With DFT-r2SCAN, we obtain for Zn₃MgS₄ (Amm2) (remark: without LO-TO splitting) a highest phonon wavenumber at q = 0 (without LO–TO splitting) of 392 1/cm.
With SevenNet-0 (machine-learned potential), we obtain for ZrRuFeSi (F-43m) (remark: without LO-TO splitting) a highest phonon wavenumber at q = 0 (without LO–TO splitting) of 268 1/cm.
Calculations on Cd5ZnS5Te (Cm) with DFT-r2SCAN (remark: without LO-TO splitting) yield a highest phonon wavenumber at q = 0 (without LO–TO splitting) of 332 1/cm.
Calculations on Al₃InP₄ (P3m1) with DFT-r2SCAN (remark: without LO-TO splitting) yield a highest phonon wavenumber at q = 0 (without LO–TO splitting) of 462 1/cm.
Calculations on wurtzite magnesium telluride (P6₃mc) (external pressure of 1 GPa) with DFT-r2SCAN (remark: without LO-TO splitting) yield a highest phonon wavenumber at q = 0 (without LO–TO splitting) of 274 1/cm.
Calculations on CdMgSrN₂ (I4mm) with DFT-PBEsol (remark: without LO-TO splitting) yield a highest phonon wavenumber at q = 0 (without LO–TO splitting) of 643 1/cm.
Calculations on NiPtPdSi₃ (R3m) with DFT-r2SCAN (remark: without LO-TO splitting) yield a highest phonon wavenumber at q = 0 (without LO–TO splitting) of 387 1/cm.
Calculations on Cr₃N (P6₃22) ((0001) biaxial strain, ε = -4.5%) with PET-OMat-S (machine-learned potential) (remark: without LO-TO splitting) yield a highest phonon wavenumber at q = 0 (without LO–TO splitting) of 726 1/cm.
Calculations on Ga₃BP₄ (Amm2) with GFN1-xTB (tight binding) (remark: without LO-TO splitting) yield a highest phonon wavenumber at q = 0 (without LO–TO splitting) of 493 1/cm.
Calculations on Mg₂BaO₃ (Immm) (external pressure of 4 GPa) with r2SCAN+D3(BJ) (remark: without LO-TO splitting) yield a highest phonon wavenumber at q = 0 (without LO–TO splitting) of 567 1/cm.
With r2SCAN+rVV10, we obtain for SnTiO (P3m1) (keeping the HfSnO lattice) (remark: without LO-TO splitting) a highest phonon wavenumber at q = 0 (without LO–TO splitting) of 307 1/cm.
Calculations on HfCuLiBr₆ (R3) with rVV10 (remark: without LO-TO splitting) yield a highest phonon wavenumber at q = 0 (without LO–TO splitting) of 240 1/cm.
With PET-OMat-S (machine-learned potential), we obtain for In4GaP2Sb3 (R3m) (remark: without LO-TO splitting) a highest phonon wavenumber at q = 0 (without LO–TO splitting) of 291 1/cm.
With PET-OMat-S (machine-learned potential), we obtain for GaIn₄P₃Sb₂ (Imm2) (remark: without LO-TO splitting) a highest phonon wavenumber at q = 0 (without LO–TO splitting) of 295 1/cm.
With PET-OMat-S (machine-learned potential), we obtain for Sc4RuIr3 (I4/mmm) (remark: without LO-TO splitting) a highest phonon wavenumber at q = 0 (without LO–TO splitting) of 339 1/cm.
Calculations on W₃Ta₂Mo (P2/m) with EAM (force field) (remark: without LO-TO splitting) yield a highest phonon wavenumber at q = 0 (without LO–TO splitting) of 239 1/cm.